DFT results

SnGeTe2 (space group C2), Bi substituting for Sn (site 2 of 3), 1 in 9
functional: MACE-MPA-0 (machine-learned potential)
energy of substitution: 0.27 eV

β1-Cu₃Al, substitutional Bi impurity at the Al site, 1 in 8
functional: PBEsol
remark: doubtful
energy of substitution: 2.40 eV

A15 AuV₃, Al incorporated on the Au sublattice (Al_Au), 1 in 8
functional: r²SCAN
energy of substitution: -1.08 eV

In5Sn2Bi5 (space group C2/m), Mg substituting for Bi (12-fold site), 1 in 15
functional: PET-OMAD-S (machine-learned potential)
energy of substitution: -0.10 eV

perovskite O₃VY (space group Pnma), As incorporated on the O sublattice (As_O) (4-fold site), 1 in 24
functional: r²SCAN
energy of substitution: 8.19 eV

CaMg₅Sc₄ (space group P4/mmm), La incorporated on the Sc sublattice (La_Sc) (next to 8 Mg and 6 Sc), 1 in 16
functional: LDA
remark: doubtful: it includes the strain energy of another functional's geometry
energy of substitution: 0.16 eV

Ta2NbAl9 (space group I4/mmm), Si substituting for Al (site 4 of 4), 1 in 36
functional: SevenNet-l3i5 (machine-learned potential)
energy of substitution: 0.06 eV

WMoSTe3 (space group Cm), Sb substituting for Te (site 1 of 3), 1 in 12
functional: HSE06
remark: doubtful: it includes the strain energy of another functional's geometry
energy of substitution: 1.29 eV

AgC₂Rb (space group P4/mmm), Sr incorporated on the Rb sublattice (Sr_Rb), 1 in 8
functional: PET-MAD-S 1.6 (machine-learned potential)
energy of substitution: -1.61 eV

Mn3Co7Pt2 (space group Pm), Ni substituting for Co (site 2 of 4), 1 in 14
functional: N12
remark: doubtful: it includes the strain energy of another functional's geometry
energy of substitution: -0.10 eV

AgBiBr₂S (space group Cmcm), P incorporated on the S sublattice (P_S), 1 in 6
functional: r2SCAN+D3(BJ)
remark: doubtful
energy of substitution: 1.51 eV

BiSe₃Te₄Y₈ (space group R3̄m), P incorporated on the Se sublattice (P_Se), 1 in 6
functional: MACE-MPA-0 (machine-learned potential)
energy of substitution: -0.17 eV